{"formula": "Cs3FeF6", "sg": "Fm-3m", "xc": "DFT-r2SCAN", "magnetic moment per atom [Bohr magnetons per atom]": 0.5}
{"formula": "AlAuSe₂", "sg": "Pmn2₁", "case": "+2.4% [100] uniaxial strain, lateral dimensions fixed", "xc": "PBE+D3(BJ)", "mean distance to the closest neighbouring atom [Å]": 2.463, "shortest Se–neighbor distance in the first coordination shell [Å]": 2.389, "largest Se–ligand distance in the first coordination shell [Å]": 2.612}
{"formula": "Fe₈Ta₃Sc", "sg": "P3m1", "case": "nonmagnetic calculation", "xc": "DFT-PBEsol", "average DOS within approximately ±0.4 eV of the Fermi level [states/eV per atom]": 1.450}
{"formula": "In2CS", "sg": "R3m", "case": "+2% biaxial strain in the (0001) plane", "xc": "DFT-PBEsol", "lattice parameter a [Å]": 3.871, "unit-cell edge length c [Å]": 19.61, "volumetric mass density [g cm⁻³]": 5.358, "mean distance to the closest neighbouring atom [Å]": 2.285, "shortest C–neighbor distance in the first coordination shell [Å]": 2.155, "largest C–ligand distance in the first coordination shell [Å]": 2.269}
{"formula": "CoFe₄", "sg": "Fmmm", "case": "(001) biaxial strain, ε = -1%", "xc": "EAM (force field)", "atomic volume [Å³/atom]": 11}
{"formula": "Mn₂AsCl", "sg": "P4mm", "case": "(001) biaxial strain, ε = +2.4%", "xc": "rev-vdW-DF2", "atomic volume [Å³/atom]": 21}
{"formula": "niobium dioxide", "case": "nanosheet, biaxially strained in plane by -0.5%", "xc": "MS2", "average DOS within approximately ±0.2 eV of the Fermi level [states/eV per atom]": 0.777, "elastic strain energy [meV per atom]": 1.361, "mean normal membrane stress (tension positive) [N/m]": -1.498}
{"formula": "PtCoOSe", "sg": "R3m", "case": "-0.8% biaxial strain in the (0001) plane", "xc": "PET-OMat-S (machine-learned potential)", "atomic volume [Å³/atom]": 15}
{"formula": "Pb₄MgSe₃Te₂", "sg": "Cm", "case": "sheared by +2.25% between the [100] and [010] axes", "xc": "DFT (LDA)", "directional harmonic mean hole mass ⟨1/m_h*⟩⁻¹ [m0]": 0.199}
{"formula": "CsNiCl3", "sg": "P63/mmc", "experiment": "ordered moment 1 μB (hexagonal, for Ni, 1.6 K)", "xc": "DFT-PBEsol", "maximum site-projected spin moment [μB]": 1.443}
{"formula": "GaIn₃TeSe₃", "sg": "Pm", "case": "(001) biaxial strain, ε = -1.5%", "xc": "PBE+D3(BJ)", "CBM effective mass [m0]": 0.08}
{"formula": "rutile iridium oxide", "case": "(001) biaxial strain, ε = +1.5%", "experiment": "unstrained IrO2 (rutile, P42/mnm): a = 4.49, c = 3.14 Å; unstrained IrO2 (tetragonal, P42/mnm): density 11.66 g/cm³", "xc": "DFT-PBEsol", "lattice parameter a [Å]": 4.552, "unit-cell edge length c [Å]": 3.133, "volumetric mass density [g cm⁻³]": 11.47, "mean distance to the closest neighbouring atom [Å]": 1.977, "shortest Ir–neighbor distance in the first coordination shell [Å]": 1.977, "largest Ir–ligand distance in the first coordination shell [Å]": 1.999}